{"compound": "NiRh₂Sb₃", "space_group": "P6̄m2, No. 187", "method": "r2SCAN+rVV10", "formation energy per atom [eV/atom]": -0.22}
{"compound": "InGaSe", "space_group": "I4/mmm, No. 139", "method": "r2SCAN+rVV10", "formation energy per atom [eV/atom]": -0.33}
{"compound": "YSi₅", "space_group": "P3, No. 143", "method": "r2SCAN", "formation energy per atom [eV/atom]": -0.24}
{"compound": "MgPtMoO₆", "space_group": "P6₃22, No. 182", "method": "r2SCAN", "formation energy per atom [eV/atom]": -1.67}
{"compound": "ScAlP2", "space_group": "Pmm2", "method": "r2SCAN+rVV10", "formation energy per atom [eV/atom]": -1.17}
{"compound": "CoAlO3", "space_group": "C2/m", "method": "r2SCAN+U", "formation energy per atom [eV/atom]": -2.22}
{"compound": "Cu₄MgO₃", "space_group": "P4̄m2, No. 115", "method": "r2SCAN", "formation energy per atom [eV/atom]": -1.01}
{"compound": "ZnMnO₂", "space_group": "Pca2₁, No. 29", "method": "r2SCAN+U", "formation energy per atom [eV/atom]": -1.83}
{"compound": "SrCaAgF₅", "space_group": "Cmcm, No. 63", "method": "r2SCAN", "formation energy per atom [eV/atom]": -3.43}
{"compound": "CuPt₃CrS₅", "space_group": "P1, No. 1", "method": "r2SCAN+rVV10", "formation energy per atom [eV/atom]": -0.60}
{"compound": "Y5B2", "space_group": "P-3m1", "method": "r2SCAN", "formation energy per atom [eV/atom]": 0.01}
{"compound": "Ni₃Mo₅N₈", "space_group": "P6₃/mmc, No. 194", "method": "r2SCAN", "formation energy per atom [eV/atom]": -0.32}
{"compound": "NiCoIr₂O₆", "space_group": "I4₁/amd, No. 141", "method": "r2SCAN+U", "formation energy per atom [eV/atom]": -0.95}
{"compound": "PtAu₂MoO₆", "space_group": "P2/c, No. 13", "method": "r2SCAN", "formation energy per atom [eV/atom]": -0.97}
{"compound": "TbTiTaN₄", "space_group": "Pnma, No. 62", "method": "r2SCAN", "formation energy per atom [eV/atom]": -1.65}
{"compound": "Zn₂WO₅", "space_group": "P1̄, No. 2", "method": "r2SCAN", "formation energy per atom [eV/atom]": -1.96}
{"compound": "K3AsS4", "space_group": "Pnma", "method": "HSE06", "formation energy per atom [eV/atom]": -0.97}
{"compound": "Cu₃VO₃", "space_group": "P3̄, No. 147", "method": "r2SCAN+U", "formation energy per atom [eV/atom]": -1.18}
{"compound": "SrS₃O₉", "space_group": "C2, No. 5", "method": "HSE06", "formation energy per atom [eV/atom]": -1.67}
{"compound": "Pt₂TiSiS₆", "space_group": "C2/m, No. 12", "method": "r2SCAN+rVV10", "formation energy per atom [eV/atom]": -0.85}
{"compound": "ilmenite-type CaPbO3", "space_group": "R-3", "method": "r2SCAN", "formation energy per atom [eV/atom]": -1.96}
{"compound": "ZnBe₂Te₃", "space_group": "C2, No. 5", "method": "r2SCAN+rVV10", "formation energy per atom [eV/atom]": -0.48}
{"compound": "VNi₂", "space_group": "Cmcm, No. 63", "method": "r2SCAN", "formation energy per atom [eV/atom]": -0.21}
{"compound": "PtSc₂S₄", "space_group": "P1̄, No. 2", "method": "r2SCAN+rVV10", "formation energy per atom [eV/atom]": -1.62}